Li3Mn2US6 (space group C2/m) was studied in DFT (r2SCAN), where its hole mass 18° off the c-axis equals 0.95 m_0, its hole effective mass along [010] equals 1.6 m_0 and its hole eff. mass (18° from bc-plane normal) equals 2.0 m_0.